Simulation summary

Compound & Symmetry & Method & Remark & Result \\
\hline
ZrMoS4 & P-6m2 & r2SCAN+rVV10 & - & bulk modulus 49 GPa \\
PtNi2 & I4/mmm & DFT (r2SCAN) & doubtful: it includes the strain energy of another functional's geometry & E$_{f}$ -0.04 eV/atom \\